Calculated properties

Compound  Symmetry  Theory  Result
HfIr$_{3}$Al$_{2}$  #123  r2SCAN  elastic constant C$_{11}$ 449 GPa; elastic constant C$_{12}$ 108 GPa; elastic constant C$_{13}$ 165 GPa; elastic constant C$_{33}$ 415 GPa; elastic constant C$_{44}$ 113 GPa; elastic constant C$_{66}$ 101 GPa
MgCuAu2  Fm-3m  r2SCAN  absorption cross section per unit volume of a small sphere in water from 400 to 700 nm 21 μm²/μm³; absorption cross section per unit volume of a small sphere in water from 700 to 1350 nm 1.2 μm²/μm³